Simulation summary

| formula | space group | system | theory | remark | result |
|---|---|---|---|---|---|
| galena (lead sulfide) | Fm-3m, No. 225 | (001) slab, 8.9 Å thick film | LDA | doubtful: it includes the strain energy of another functional's geometry | E_surf 0.39 J/m2 |
| thallium lead tin telluride (Tl2PbSnTe4) | - | (100) film, thickness ≈ 7 Å, indexed as {0001} in the underlying hexagonal cell, Cs substituted for the outermost Tl | PBEsol | - | average distance from each atom to its closest neighbor 3.123 Å; thickness d from the bottommost to the topmost atom 7.903 Å; nearest-neighbor distance between a substituted site and the rest of the film 3.483 Å |
| scandium indium gallium oxide (ScIn2GaO6) | R3, No. 146 | Mo_In defect (site 2 of 2), 1-in-8 replacement | PBE | - | cell length a 5.378 Å; c 14.40 Å; average nearest-neighbor distance at the 6-coordinate dopant site 2.137 Å; change in average atomic volume -0.324 % |
| indium gallium aluminum antimonide (InGa4Al2Sb7) | P1, No. 1 | Ge_Al defect (site 2 of 2), 1-in-4 replacement | SCAN | doubtful: it includes the strain energy of another functional's geometry | substitutional energy 1.09 eV |
| In4P3N | P-43m, No. 215 | - | PET-OMAD-S (machine-learned potential) | - | E_form -0.07 eV/atom |
| hafnium zirconium titanium oxide (HfZrTi2O8) | Imm2, No. 44 | (100) slab, 10.1 Å thick film | PBE | - | E_surf 0.80 J/m2 |
| tantalum niobium oxide (Ta3NbO10) | Cm, No. 8 | N_O defect (site 4 of 8), 5% N substitution | PBE | - | M_tot per cell 1 Bohr magnetons; largest on-site spin moment 0.461 Bohr magnetons |
| SnGeO4 | Cmmm | (010) surface, 6.6 Å film | HSE06@PBE | - | valence band maximum below the vacuum level 9.06 eV |
| Ba4Si3GeO12 | P1, No. 1 | - | rigid-ion Morse (force field) | - | bulk modulus B0 38 GPa |
| HfZrGeSnO8 | I-4 | neutral Li interstitial, 24-atom cell | PBEsol | - | maximum host-atom displacement 0.247 Å |
| Ti-Ga-Al compound Ti2GaAl | Pmmm, No. 47 | (110) slab, 9.3 Å thick film | vdW-DF-cx | - | vacuum work function 4.11 eV |
| CaI2 | Pnnm | neutral Ca interstitial, 24-atom cell, Ca-rich | r2SCAN | - | energy of formation 1.44 eV |